Compound & System & Theory & Remark & Core-level F 1s binding energy (from the vacuum level of the adsorbate-free surface, calibrated to one measured line) [eV] \\
\hline
(101)-oriented α-cristobalite SiO$_{2}$ with surface concentrations of 2.4 × 10¹⁴ OSi(CH3)3/cm² and 2.4 × 10¹⁴ OH/cm² & F atom (bonded to C of the surface; accepting an H bond from O) of reacted F2 (split into F (on Si) and CH3F (with CH3 from the slab, with no bond to the surface)), areal coverage of 0.61 per square nanometer & r2SCAN ΔSCF on r2SCAN+rVV10 geometries & its lab check passed, but had no case like this; one of several forms of this termination; other products may be lower & 691.67 \\
amorphous Al2O3 with 7.2 F per nm² & F atom (bonded to Si, and to Al of the surface; F-Si 1.73 Å, F-surface Al 1.98 Å) of intact adsorbed SiF4, coverage 0.90 per nm² & r2SCAN ΔSCF on r2SCAN+rVV10 geometries & its lab check passed, but had no case like this; one small patch, and a learned potential made the glass; the surface is metastable, as it has a lower form; at best metastable, as a reacted form is lower; a bond of the surface opens & 693.42 \\